Within HSE06, In3AlP3As (space group Amm2) (+2.4% biaxial strain in the (010) plane, other dimensions held) is found to have a calculated lowest direct bandgap of 1.157 eV.
Within HSE12s, BeSe2TeZn2 (space group P3m1) is found to have a calculated lowest direct bandgap of 2.455 eV.
Within PBEsol, Pb2Cd2SSe3 (space group Pm) (+1.2% shear strain between [001] and [010]) is found to have a calculated lowest direct bandgap of 0.431 eV.
the indium gallium phosphide In5Ga2P7 (space group I-4m2) (on the lattice of In5Ga2As7) was studied in PBEsol (remark: doubtful: the gap is so narrow that the bands may be crossed or inverted), where its calculated lowest direct bandgap equals 0.116 eV.
15R-silicon carbide (at 15 GPa) was studied in r²SCAN, where its calculated lowest direct bandgap equals 3.709 eV. As measured, SiC (3C, F-43m) at ambient pressure has a smallest direct gap of 6.0 eV (298 K).
ISe2 (space group C2/m) was studied in PBEsol+D3, where its calculated lowest direct bandgap equals 0.813 eV.
Cu2Se3Si (space group Imm2) (at 1 GPa) was studied in HSE06 (remark: doubtful), where its calculated lowest direct bandgap equals 0.686 eV.
In2BNP2 (space group Cm) (on the lattice of Ga2BNP2) was studied in HSE06 (remark: doubtful), where its calculated lowest direct bandgap equals 0.781 eV.
cinnabar (HgS) (space group P3221) (+1.6% biaxial strain in the (11-20) plane) was studied in rVV10, where its calculated lowest direct bandgap equals 1.200 eV. When unstrained HgS (P3121) is measured, the band gap is 2.0 eV (red form).
Within HSE06, InScGe2O7 (space group C2) (on the lattice of YScGe2O7) is found to have a calculated lowest direct bandgap of 4.500 eV.
GeHf2O8Ti (space group Cmm2) (on the lattice of Hf2ZrTiO8) was studied in HSE06, where its calculated lowest direct bandgap equals 3.589 eV.
Within SCAN, the sodium indium tin oxide NaInSnO4 (space group I-4) (on the lattice of NaInGeO4) is found to have a calculated lowest direct bandgap of 2.383 eV.